DFT results

Task: estimate the rSCAN result for wurtzite magnesium telluride ((0001) biaxial strain, ε∥ = +1.5%, ε⊥ = 0).
Answer: calculated smallest direct gap 2.807 eV
Experimentally, unstrained MgTe (β, wurtzite, P63mc) has a band gap of 3.49 eV (direct).

Q: What does PET-OMAD-S (machine-learned potential) give for rhombohedral ordered In0.5Ga0.5N (R3m)?
A: The volume is 13.4 Å³ per atom.

Task: estimate the DFT (PBE) result for cubic AuO2 (gold dioxide) (Fd-3m) (using the CuO2 cell parameters) (remark: doubtful).
Answer: D(E) averaged from about 0.4 eV below to about 0.4 eV above EF 0.999 states/eV per atom

Q: What does DFT-LDA give for cubic NiIrSi (F-43m)?
A: The D(E) averaged from about 0.2 eV below to about 0.2 eV above EF is 0.775 states/eV per atom and the mean magnitude of the group velocity on the Fermi surface is 3.763 10⁵ m/s.